First-principles data

N in an interstitial site at the Si core of the sessile vacancy-type Frank partial in SiC (P6_3mc) (4H polytype, b = 1/4[0001], u = ⟨11-20⟩, stacking-fault plane (0001), lowest-energy core model found, linear defect density 1 per 12.3 Å) was studied in r2SCAN, where its distance from N to its nearest atom (at the core, charge 0) equals 1.75 Å, its Löwdin charge of N (at the core, charge 0) equals -0.97 e, its distance of its best site from the core's centre (charge 0) equals 0.8 Å and its excess Voronoi volume of its best site in the clean core (charge 0) equals 10.3 %.
Within r2SCAN, N_As substitutional defect in the As core of a 60° full dislocation in GaAs (F-43m) (Burgers vector 1/2⟨110⟩, line along ⟨110⟩, glide plane (111), core structure: glide set, with a 5/7 ring and a single period, one defect per 16.0 Å of line) is found to have a distance from N to its nearest atom (at the core, charge 0) of 1.99 Å, a Löwdin charge of N (at the core, charge 0) of -0.74 e, a distance of its best site from the core's centre (charge 0) of 3.8 Å and an excess Voronoi volume of its best site in the clean core (charge 0) of -7.4 %.